First-principles data

1. 2H-CuAlO2 in P63/mmc: PET-OMat-S (machine-learned potential) mean lattice thermal conductivity at 300 K 45.15 W/(m K), lattice thermal conductivity across the c axis at 300 K 43.23 W/(m K), lattice thermal conductivity along the c axis at 300 K 48.98 W/(m K), mean lattice thermal conductivity at 300 K with a single isotope of each element 45.79 W/(m K) [experiment: CuAlO2 (delafossite, R-3m): thermal conductivity = 3.5 W/(m K) (298 K), thermal conductivity = 3.5 W/(m K) (298 K, bulk material)]
2. AlB3As4 in R3m: HSE06 theoretical smallest direct gap 1.599 eV
3. rhombohedral RbAg2RhF6 in R-3, rhombohedral, ε_biax = +1.6% in the (11-20) plane, all other strains zero: SevenNet-l3i5 (machine-learned potential) energy relative to the unstrained cell 2.040 meV/atom, mean in-plane stress, positive in tension 1.129 GPa
4. triclinic LuMoO4Br in P-1, triclinic: PBEsol volume 17.0 Å³ per atom